Simulation summary

Crystal	Symmetry	Method	Remark	Formation energy [eV per atom]
Mo3N	P6322, hexagonal	HSE06	-	-0.14
Cd2I6Mn	P-31m, trigonal	LDA	doubtful: it includes the strain energy of another functional's geometry	-0.73